Formula & System & Method & Remark & Result \\
\hline
thermal AB-cycle ALD of RuAl (A = RuH$_2$(PF$_3$)$_4$, B = Al(C$_2$H$_5$)$_3$) on Al-terminated RuAl(100) & doses: 10 Pa for 2 s then 100 Pa for 10 s, with 5 s purges & a mean-field microkinetic model on rev-vdW-DF2 (worse than guessing on published processes) & this model missed its lab check; growth from the precursor alone may be false; no growth of RuAl, with solid AlP favoured; that may be false, as this functional puts deposition too far uphill; the co-reactant alone keeps depositing its own metal; not yet steady & net Al gain per ALD cycle at a substrate temperature of 200 °C 0.037 atoms/nm²; net Ru gain per ALD cycle at a substrate temperature of 200 °C 0.00 atoms/nm² \\
thermal ALD Al$_3$Ta film grown on the Al-terminated (110) face of Al$_3$Ta by pulsing Ta(C5H5)(CO)4 first and Al(C$_2$H$_5$)$_3$ second & doses: 10 Pa for 2 s then 100 Pa for 10 s, with 5 s purges & a mean-field microkinetic model on RPBE//rev-vdW-DF2 (worse than guessing on published processes) & this model missed its lab check; the model has no sink for the precursor's carbon, so any that stays limits growth; the cycles deposit an excess of the co-reactant's metal; the co-reactant alone keeps depositing its own metal & net Al gain per ALD cycle at a substrate temperature of 300 °C 5.8 atoms/nm²; net Ta gain per ALD cycle at a substrate temperature of 300 °C 0.00 atoms/nm²; net Al gain per ALD cycle at a substrate temperature of 400 °C 8.9 atoms/nm²; net Ta gain per ALD cycle at a substrate temperature of 400 °C 0.00 atoms/nm² \\
thermal ALD of Al3Ti on Al-terminated Al3Ti(110) from Ti(N(CH3)2)4, then Al(CH3CH(CH2)CH3)3 & doses: 10 Pa for 2 s then 100 Pa for 10 s, with 5 s purges & a mean-field microkinetic model on RPBE//rev-vdW-DF2 (worse than guessing on published processes) & this model missed its lab check; the model has no sink for the precursor's carbon, so any that stays limits growth; saturation is unsure, as dense layers rebuild the surface; no growth of Al3Ti; that may be false, as this functional puts deposition too far uphill & net Al gain per ALD cycle at a substrate temperature of 100 °C 0.00 atoms/nm²; net Ti gain per ALD cycle at a substrate temperature of 100 °C 0.00 atoms/nm²; net Al gain per ALD cycle at a substrate temperature of 200 °C 0.00 atoms/nm²; net Ti gain per ALD cycle at a substrate temperature of 200 °C 0.00 atoms/nm²; net Al gain per ALD cycle at a substrate temperature of 300 °C 0.00 atoms/nm²; net Ti gain per ALD cycle at a substrate temperature of 300 °C 0.00 atoms/nm² \\
thermal atomic layer deposition of CoAl on the Al/Co-terminated CoAl(110) surface using Co(Me-amd)2 followed by Al(C$_2$H$_5$)$_3$ & doses: 10 Pa for 2 s then 100 Pa for 10 s, with 5 s purges, Me-amd: N,N'-dimethylacetamidinate & a mean-field microkinetic model on rev-vdW-DF2 (worse than guessing on published processes) & this model missed its lab check; the model has no sink for the precursor's carbon, so any that stays limits growth; no growth of CoAl, with solid C favoured; that may be false, as this functional puts deposition too far uphill; not yet steady & net Al gain per ALD cycle at a substrate temperature of 200 °C 0.059 atoms/nm²; net Co gain per ALD cycle at a substrate temperature of 200 °C 0.00 atoms/nm² \\
thermal ALD of RhAl on Al/Rh-terminated RhAl(110) from Rh(acac)(CO)2, then Al(CH3)2Cl, then H2 & doses: 10 Pa for 2 s then 100 Pa for 10 s then 100 Pa for 10 s, with 5 s purges, acac: acetylacetonate & a mean-field microkinetic model on optB88-vdW//rev-vdW-DF2 (worse than guessing on published processes) & this model missed its lab check; the model has no sink for the precursor's carbon, so any that stays limits growth; saturation is unsure, as dense layers rebuild the surface; self-limited growth, with solid Al2O3 favoured & net Al gain per ALD cycle at a substrate temperature of 100 °C 2.6 atoms/nm²; net Rh gain per ALD cycle at a substrate temperature of 100 °C 2.6 atoms/nm²; net Al gain per ALD cycle at a substrate temperature of 200 °C 0.44 atoms/nm²; net Rh gain per ALD cycle at a substrate temperature of 200 °C 0.44 atoms/nm²; net Al gain per ALD cycle at a substrate temperature of 300 °C 0.40 atoms/nm²; net Rh gain per ALD cycle at a substrate temperature of 300 °C 0.39 atoms/nm² \\
thermal ALD of TiAl on Al-terminated γ-TiAl(110) from Ti(C6H6)2, then AlH(CH3)2 & doses: 10 Pa for 2 s then 100 Pa for 10 s, with 5 s purges & a mean-field microkinetic model on rev-vdW-DF2 (worse than guessing on published processes) & this model missed its lab check; the model has no sink for the precursor's carbon, so any that stays limits growth; saturation is unsure, as dense layers rebuild the surface; no growth of TiAl, with solid TiC favoured; that may be false, as this functional puts deposition too far uphill; the lack of growth may be false, as a ligand can't leave in the model & net Al gain per ALD cycle at a substrate temperature of 100 °C 0.00 atoms/nm²; net Ti gain per ALD cycle at a substrate temperature of 100 °C 0.00 atoms/nm² \\